r2SCAN gives rhombohedral PbSnTe2 (space group R-3m, no. 166) a volume of 33.7 Å³/atom.
r2SCAN+rVV10 predicts that monoclinic Nb2PdSe6 (space group C2/m, no. 12) has a volume of 22.2 Å³/atom.
r2SCAN+U predicts that triclinic Sr2Co(SO3)3 (space group P-1, no. 2) has a volume of 14.3 Å³/atom.
r2SCAN+U predicts that CrMoO4 (space group C2/m) has a volume of 12.5 Å³/atom.
r2SCAN predicts that AlGeP (space group P3m1) has a volume of 21.4 Å³/atom.
r2SCAN gives cubic CaPt6P2 (space group Pa-3, no. 205) a volume of 16.9 Å³/atom.
r2SCAN+rVV10 predicts that NbSe2I2 (space group C2/m) has a volume of 30.3 Å³/atom.
r2SCAN gives tetragonal Fe3Ni12Zn (space group P4/mmm, no. 123) a volume of 10.9 Å³/atom.